Simulation summary

Task: estimate the rev-vdW-DF2 result for TeSe (space group P4/mmm) (remark: doubtful).
Answer: ΔH_mix from the Cmmm end members Te and Se -39.11 meV atom⁻¹